Computed values

| formula | symmetry | case | theory | remark | density of states within about 0.4 eV of the Fermi level [states/eV per atom] | spin polarisation near the Fermi level [%] | net spin moment of the cell [μB] | largest spin moment on one atom [μB] |
|---|---|---|---|---|---|---|---|---|
| FeNi2InC | P4/mmm | neutral In-on-Fe antisite, 30-atom cell | HSE06 | not the ground state | 0.206 | 3.95 | 12.2 | 2.628 |